Computed values

r2SCAN+rVV10 run on orthorhombic CsInSiS4 (I222) finished: density = 3.09 g/cm³, cohesive energy = 3.97 eV/atom
r2SCAN+rVV10 run on PdIn2 (I4/mcm) finished: density = 9.23 g/cm³, energy above competing phases = 49 meV/atom, cohesive energy = 3.69 eV/atom, states at Fermi level = 0.38 per eV per atom
DFT (PBEsol) run on cubic Sr3Tl13 (Im-3m) finished: density = 10.48 g/cm³, states at Fermi level = 0.53 per eV per atom
r2SCAN+rVV10 run on rhombohedral ordered TlI0.5Cl0.5 (R-3m) finished: density = 6.49 g/cm³, energy above competing phases = 32 meV/atom, cohesive energy = 2.81 eV/atom
r2SCAN+rVV10 run on InGaS3 (P-3m1) finished: density = 4.17 g/cm³, energy above competing phases = 36 meV/atom, cohesive energy = 3.75 eV/atom
DFT (r2SCAN) run on hexagonal SrAuSi (P6_3/mmc) finished: density = 7.06 g/cm³, energy above competing phases = 24 meV/atom, cohesive energy = 4.00 eV/atom, states at Fermi level = 0.57 per eV per atom
DFT (r2SCAN) run on trigonal AlSnAsO6 (P312) finished: density = 5.94 g/cm³, energy above competing phases = 14 meV/atom, cohesive energy = 5.03 eV/atom
DFT (r2SCAN) run on Rb2UHfO6 (P4/mmm) finished: density = 7.58 g/cm³, energy above competing phases = 50 meV/atom, cohesive energy = 6.12 eV/atom
DFT (r2SCAN) run on cubic PdSnTe (F-43m) finished: density = 7.92 g/cm³, energy above competing phases = 165 meV/atom, cohesive energy = 3.49 eV/atom, states at Fermi level = 0.13 per eV per atom
r2SCAN+rVV10 run on monoclinic PdRuAs2S2 (P2_1) finished: density = 7.02 g/cm³, cohesive energy = 4.45 eV/atom
DFT (r2SCAN) run on TiGeO4 (P21/c) finished: density = 5.18 g/cm³, energy above competing phases = 46 meV/atom, cohesive energy = 5.85 eV/atom
DFT (r2SCAN) run on sulvanite-type Cu3VTe4 finished: density = 6.06 g/cm³, energy above competing phases = -51 meV/atom, cohesive energy = 3.48 eV/atom